DFT results

Q: What does HSE06 give for AgAu4La (space group F-43m)?
A: The lowest optical phonon at the zone centre (negative if imaginary) is 43.24 cm⁻¹.

Task: estimate the r2SCAN result for PdCo3Fe (space group P-1) (+1.5% strain applied along the [010] axis).
Answer: density of states within about 0.4 eV of the Fermi level 0.793 states/eV per atom, spin polarisation near the Fermi level -68.70 % and largest spin moment on one atom 2.973 μB

Q: What does LDA give for K4In4As3P (space group P1) (remark: doubtful: the gap is so narrow that the bands may be inverted)?
A: The hole mass (harmonic mean over directions) is 0.747 m_e.

Task: estimate the SG4 result for Pd3Y2Zn (space group P4/mmm) (remark: doubtful: the k-mesh, or the interpolation on it, may be too coarse).
Answer: density of states within about 0.2 eV of the Fermi level 0.496 states/eV per atom

Task: estimate the PBEsol+SOC result for CeSF (space group P6_3/mmc).
Answer: density of states within about 0.2 eV of the Fermi level 2.869 states/eV per atom, largest spin moment on one atom 0.844 μB and largest orbital moment on one atom, in size 0.926 μB

Task: estimate the LDA result for POF (space group P2_1) (remark: doubtful).
Answer: mean electron mass 0.96 m_e

Task: estimate the r2SCAN result for Ta4AuC2As (space group P-6m2) (-1.6% biaxial strain in the (0001) plane).
Answer: energy relative to the unstrained cell 8.695 meV/atom and mean in-plane stress, positive in tension -5.220 GPa

Q: What does PBEsol give for Au8Zn2Mg (space group C2/m)?
A: The lowest optical phonon at the zone centre (negative if imaginary) is 41.34 cm⁻¹.